Computed values

At the HSE06 hybrid DFT level, the (010) surface of Sn4AuSb3 in Pmn21, orthorhombic (film thickness 8.0 Å) shows an electron affinity (EA) of 4.2 eV. According to DFT (PBEsol), the (010) surface of VAgCs2S4 in Fddd, orthorhombic (film thickness 7.0 Å) has an electron affinity (EA) of 3.0 eV. At the DFT (PBEsol) level, the (110) surface of ScAgF4 in P21/c (9.7 Å film) shows an electron affinity (EA) of 4.2 eV. According to mTASK, the (001) surface of AuAsTe in C2/m (6.6 Å film) has an electron affinity (EA) of 3.7 eV. At the HLE16 level, the (010) surface of SnKH in P21/m, monoclinic (film thickness 9.2 Å) shows an electron affinity (EA) of 3.0 eV. At the HSE06 hybrid DFT level, the (110) surface of PdSrTe in I41md, tetragonal (film thickness 4.7 Å) shows an electron affinity (EA) of 3.1 eV. According to optPBE-vdW, the (11-20) surface of ordered In0.75Al0.25As in P3m1, trigonal (film thickness 10.5 Å) has an electron affinity (EA) of 4.3 eV. At the r2SCAN meta-GGA level, the (010) surface of FrAsH in C2/m, monoclinic (film thickness 8.6 Å) shows an electron affinity (EA) of 2.4 eV. According to HSE06 hybrid DFT, the (010) surface of LaNbO4 in P2/c (5.7 Å film) has an electron affinity (EA) of 1.8 eV. At the HSE06 hybrid DFT level, the (100) surface of InCuMg2S4 in I-42m, tetragonal (film thickness 5.6 Å) shows an electron affinity (EA) of 3.4 eV. At the DFT-LDA level, the (010) surface of Cs2Li3I5 in C2/m (9.3 Å film) shows an electron affinity (EA) of 1.8 eV. According to HSE06+D3, a sheet of Sc2CF2 in P-3m1 (2 layers) has an electron affinity (EA) of 3.5 eV. At the DFT (PBEsol) level, the (100) surface of GaCsH4 in Pnma, orthorhombic (film thickness 9.9 Å) shows an electron affinity (EA) of 1.6 eV. According to LDA+U, the (100) surface of BaCrO4 in Cmcm (7.7 Å film) has an electron affinity (EA) of 4.1 eV. At the HSE06 hybrid DFT level, the (100) surface of AlInO3 in Pnma, orthorhombic (film thickness 10.5 Å) shows an electron affinity (EA) of 4.3 eV. According to HSE06 hybrid DFT, the (010) surface of ytterbium(II) bromide in Pbca, orthorhombic (film thickness 13.5 Å) has an electron affinity (EA) of 3.2 eV. According to DFT-LDA, the (11-20) surface of copper hydride in P63mc, hexagonal (film thickness 8.5 Å) has an electron affinity (EA) of 4.1 eV. At the HLE17 level, the (11-20) surface of AlRbPH in P63mc, hexagonal (film thickness 5.9 Å) shows an electron affinity (EA) of 2.7 eV. According to HSE12, the (001) surface of TiBaS4 in C2/c, monoclinic (film thickness 11.1 Å) has an electron affinity (EA) of 3.5 eV. At the HSE06 hybrid DFT level, the (110) surface of BiHgBaNa in F-43m, cubic (film thickness 11.3 Å) shows an electron affinity (EA) of 2.4 eV. At the DFT (PBEsol) level, the (100) surface of In6PSb5 in C2, monoclinic (film thickness 13.6 Å) shows an electron affinity (EA) of 4.1 eV. According to HSE06 hybrid DFT, the (10-11) surface of Ce2N2Se in P-3m1, trigonal (film thickness 6.1 Å) has an electron affinity (EA) of 1.4 eV. At the N12-SX level, the (100) surface of Zn2HgSSe2 in I-4m2, tetragonal (film thickness 4.0 Å) shows an electron affinity (EA) of 3.1 eV. According to HISS, a two-dimensional (2D) nanosheet of boron monoselenide has an electron affinity (EA) of 2.3 eV. At the TPSS level, the (110) surface of magnesium boron nitride in P4/mmm, tetragonal (film thickness 10.9 Å) shows an electron affinity (EA) of 3.1 eV. According to BLYP, the (100) surface of ordered PbS0.2Se0.6Te0.2 in I4mm, tetragonal (film thickness 8.7 Å) has an electron affinity (EA) of 3.4 eV. At the r²SCAN+D3(BJ) level, a two-dimensional (2D) nanosheet of magnesium telluride in R-3m, rhombohedral (2L) shows an electron affinity (EA) of 3.0 eV. According to LDA+U, the (11-20) surface of UKF6 in R-3, rhombohedral (film thickness 11.5 Å) has an electron affinity (EA) of 5.4 eV. According to HSE06+D3(BJ), a two-dimensional (2D) nanosheet of BiTe2 in C2/m, monoclinic (2L) has an electron affinity (EA) of 3.7 eV. At the DFT (PBEsol) level, the (11-20) surface of wurtsalt ZrZnN2 (film thickness 8.2 Å) shows an electron affinity (EA) of 2.3 eV. According to DFT-LDA, the (10-11) surface of Li2TeF6 in P-31m, trigonal (film thickness 9.6 Å) has an electron affinity (EA) of 3.4 eV. According to r2SCAN meta-GGA, a two-dimensional (2D) nanosheet of HfSSe has an electron affinity (EA) of 5.0 eV.